α-cristobalite SiO2(101) with 4.9 single silanols per nm², reaction O-H* + SiCl4 + NMe3 → O-SiCl3* + NMe3·HCl (first ligand exchange), 1.63 nm² cell by HSE06-D3(BJ)//r2SCAN+rVV10 (remark: r2SCAN+rVV10 missed its lab check on barriers; a lower path may exist) → activation barrier (from the adsorbed state) 0.78 eV, transition-state energy (relative to the separated reactants) -0.64 eV, reverse barrier (from the adsorbed products) 2.05 eV, overall barrier (largest rise from any state to a later one, desorption included) 1.46 eV